Calculated properties

At the r2SCAN level, Al₂GaYN₄ (Pmm2, no. 25) (+2.4% uniaxial strain along [010]) shows a frequency of the lowest Γ-point optical mode (negative values denote imaginary frequencies) of 136.7 1/cm, a mean electronic dielectric constant ε∞ of 5.434 and a directionally averaged long-wavelength refractive index of 2.331.
At the PBEsol level, InCu₂Ag (Ama2, no. 40) shows a frequency of the lowest Γ-point optical mode (negative values denote imaginary frequencies) of 60.89 1/cm, an e-ph coupling constant of 0.334 and a conduction-electron mean free path at 300 K of 14.36 nm.